When the band of the antisymmetric C-H stretch of CH2 bonded to C and Mo (mixed with the antisymmetric C-H stretch of CH3 bonded to C; one mode per cell) at the reacting site after the step O-MoCl4* + AlEt3 → O-MoEtCl3* + AlEt2Cl (earlier: MoCl5 binds at O-H and loses Cl as HCl) on (101) surface of α-cristobalite SiO₂ with 4.9 Q³ silanols/nm² (simulation cell of 1.6 nm²) is calculated with r2SCAN+rVV10 (remark: not checked against measurements; the product may have lower forms), the infrared band strength per cell for out-of-plane polarisation is 0.1 km/mol.
When the band of the symmetric C-H stretch of CH3 bonded to N (one mode per cell) at the reacting site after the step SiMe3(NMe2) → SiMe3* + NMe2* on bare β-Si3N4(0001) (1.5 nm² cell) is calculated with r2SCAN+rVV10 (remark: not checked against measurements; the product may have lower forms), the infrared band strength per cell for out-of-plane polarisation is 44 km/mol.
When the band of the in-plane vibration of H bonded to three Mo (mixed with the up-and-down vibration of H bonded to three Mo; the higher in wavenumber of 2 such; one mode per cell) at the reacting site after the step N2H4 → NHNH2* + H* (N2H4 dissociates at a bond to H) on pristine Mo(110) slab (simulation cell of 1.1 nm²) is calculated with PBEsol (remark: not checked against measurements; the product may have lower forms), the infrared band strength per cell for out-of-plane polarisation is 0.2 km/mol.
When the band of the rock of SiH2 bonded to two O (mixed with the bend of OH bonded to Ga and Si; one mode per cell) at the reacting site after the step O-SiH2(NHtBu)* + H2O → O-SiH2(OH)* + tBuNH2 (earlier: SiH2(NHtBu)2 binds at O-H and loses NHtBu as tBuNH2) on a-InGaZnO₄ (6.9 OH/nm²) (simulation cell of 1.2 nm²) is calculated with PBEsol (remark: not checked against measurements; one small patch, and a learned potential made the glass; the product may have lower forms; rough, from few k-points), the sum of the two in-plane components of the infrared intensity per cell is 50 km/mol.
When the band of the bend of CH bonded to two C and Hf (mixed with the C-C stretch of CH bonded to two C and Hf; the 3rd highest in wavenumber of 6 such; one mode per cell) at the reacting site after the step HfCp(NMe2)3 → Hf(C5H5)(NMe2)2* + NMe2* on bare buckled-dimer Si(100)-p(2×2) surface (simulation cell of 1.2 nm²) is calculated with r2SCAN+rVV10 (remark: not checked against measurements; the product may have lower forms), the infrared band strength per cell for out-of-plane polarisation is 0.2 km/mol.
When the band of the torsion of NH2 bonded to Al (mixed with the wag of NH2 bonded to Al; rock of NH2 bonded to Al; one mode per cell) at the reacting site before the step N-H* + MoO2Cl2 → N-MoO2Cl* + HCl on AlN(10-10) with 1 ML NH₂ atop surface Al and 1 ML H atop surface N (one per site) (simulation cell of 0.9 nm²) is calculated with r2SCAN+rVV10 (remark: not checked against measurements; less sure, as it couples to atoms that were held), the infrared band strength per cell for out-of-plane polarisation is 16 km/mol.
We ran r2SCAN+rVV10 on the band of the bend of CH bonded to two C (mixed with the bend of CH bonded to two C and Cu; the 6th highest in wavenumber of 8 such; one mode per cell) at the reacting site after the step aniline → NHPh* + H* (aniline dissociates at a bond to H) on pristine Cu(111) slab (simulation cell of 0.9 nm²) (remark: not checked against measurements; the product may have lower forms) and found that its infrared band strength per cell for out-of-plane polarisation is 0.9 km/mol.
When the band of the Ge-H stretch of GeH bonded to three Si (one mode per cell) at the reacting site before the step O-H* + SiMe3(NMe2) → O-SiMe3* + HNMe2 on Si₀.₅Ge₀.₅(100) with each dimer bearing OH at its Si end and H at its Ge end, on alternating sides from dimer to dimer along the row (simulation cell of 1.2 nm²) is calculated with r2SCAN+rVV10 (remark: not checked against measurements; one random arrangement of the alloy), the infrared band strength per cell for out-of-plane polarisation is 42 km/mol.